r2SCAN+rVV10 gives Al$_{4}$AsS$_{3}$ (space group I4/mmm, no. 139) a formation energy per atom of -0.62 eV atom⁻¹.
PET-OMat-S (machine-learned potential) gives MoIr2Zn (space group P4/mmm) a formation energy per atom of -0.30 eV atom⁻¹.